Computed values

TiSe (titanium monoselenide) (space group Pnma); PW91 (remark: doubtful: it includes the strain energy of another functional's geometry); E_f -1.14 eV/atom; vs experiment: TiSe (phase not stated): formation enthalpy -222 kJ/mol (298.15 K, provisional value, uncertainty 42 kJ/mol, phase homogeneity range uncertain, calorimetry)
Na2PdC2 (space group P-3m1); PET-MAD-S 1.6+D3(BJ) (machine-learned potential); E_f -0.04 eV/atom
GeHfSiO6 (space group P1); PW91 (remark: doubtful: it includes the strain energy of another functional's geometry); E_f -2.50 eV/atom
ordered Sn0.5Ge0.5Se2, 2D form; MACE-MPA-0 (machine-learned potential); E_f -0.23 eV/atom
ordered Ba0.5Sr0.5Si2 (space group I-4m2); PET-OMAD-S (machine-learned potential); E_f -0.40 eV/atom
ordered Sn0.5Ge0.5SSe (space group Pm); PET-OMat-S+D3(BJ) (machine-learned potential); E_f -0.32 eV/atom
Ti2SiGe3 (space group C2); PBEsol (remark: doubtful: it includes the strain energy of another functional's geometry); E_f -0.53 eV/atom
L10 NiFe; PBE; E_f -0.07 eV/atom